{"compound": "C2SiTi", "space_group": "P3m1, #156", "method": "DFT (PBEsol)", "mean atomic volume [Å3/atom]": 11.5}